Computed values

1. CuBa2O3 (space group Immm), Ta substituting for Cu (Ta_Cu), 1 in 5: SevenNet-l3i5 (machine-learned potential) substitution energy E_sub -3.66 eV
2. Ag7In (space group Fm-3m), Al substituting for In, 1 in 4: PET-OMAD-S (machine-learned potential) substitution energy E_sub -0.15 eV
3. Y8CSe3S4 (space group R-3m), La substituting for Y (La_Y) (next to 3 S and 3 Se), 1 in 16: SevenNet-l3i5 (machine-learned potential) substitution energy E_sub -0.11 eV
4. Hf3Ge2 (space group P4/mbm), La substituting for Hf (La_Hf) (4-fold site), 1 in 18: DFT-HSE06 substitution energy E_sub 2.20 eV
5. In7Te10 (space group R32), Ti substituting for In (site 1 of 3), 1 in 14: MACE-MPA-0 (machine-learned potential) substitution energy E_sub 0.49 eV
6. SnSr2O4 (space group P42/ncm), Sc substituting for Sr (Sc_Sr), 1 in 8: DFT-PBEsol substitution energy E_sub 0.29 eV
7. ZnPtSrBa (space group R3m), Mg substituting for Sr (Mg_Sr), 1 in 7: PET-OMAD-S (machine-learned potential) substitution energy E_sub 0.76 eV
8. SnPbSSe (space group Cm), As substituting for Se (As_Se) (next to 2 Pb and 3 Sn), 1 in 6: DFT-HSE06 (remark: doubtful: it includes the strain energy of another functional's geometry) substitution energy E_sub 1.74 eV
9. Al4NP3 (space group Amm2), Pb substituting for Al (Pb_Al) (next to 4 P), 1 in 24: SOGGA (remark: doubtful: it includes the strain energy of another functional's geometry) substitution energy E_sub 2.23 eV
10. LuSBr (space group Pmmn), As substituting for S (As_S), 1 in 8: r2SCAN+D3(BJ)-ATM (remark: doubtful: it includes the strain energy of another functional's geometry) substitution energy E_sub 3.58 eV
11. Bi2PdZr6 (space group P31m), Sn substituting for Bi (Sn_Bi), 1 in 6: SevenNet-l3i5 (machine-learned potential) substitution energy E_sub -0.42 eV
12. Ga2Zn2CaBa (space group P-3m1), Al substituting for Ga (Al_Ga), 1 in 8: PET-MAD-S 1.6 (machine-learned potential) substitution energy E_sub 0.52 eV
13. Ni9ScGe2 (space group P4/mmm), Si substituting for Ge (Si_Ge), 1 in 8: DFT-PBEsol substitution energy E_sub -0.71 eV
14. tetragonal Fe2B (space group I4/mcm), C substituting for B, 1 in 8: DFT-HSE06 (remark: doubtful: it includes the strain energy of another functional's geometry) substitution energy E_sub 1.84 eV
15. La4SnAsS2 (space group P2/m), Si substituting for As, 1 in 4: r2SCAN+SOC (remark: doubtful: it includes the strain energy of another functional's geometry) substitution energy E_sub 2.26 eV
16. Ga2Pt2CaBa (space group P-3m1), Mg substituting for Ca (Mg_Ca), 1 in 4: DFT-HSE06 substitution energy E_sub 0.32 eV